{"formula": "AlH3 adsorbed on Al-terminated D023-ZrAl3(110)", "xc": "detailed balance with unit sticking on rev-vdW-DF2", "remark": "this method missed its lab check on binding energies", "desorption rate constant at 200 °C, log10(k/s⁻¹)": -5.9, "desorption rate constant at 300 °C, log10(k/s⁻¹)": -2.0, "desorption rate constant at 400 °C, log10(k/s⁻¹)": 0.7}
{"formula": "Cl atom adsorbed on the Rh(100) surface", "xc": "detailed balance with unit sticking on optB88-vdW//rev-vdW-DF2", "remark": "the same calculation in rev-vdW-DF2 missed its lab check on binding energies", "desorption rate constant at 200 °C, log10(k/s⁻¹)": -25.2, "desorption rate constant at 300 °C, log10(k/s⁻¹)": -18.3, "desorption rate constant at 400 °C, log10(k/s⁻¹)": -13.5}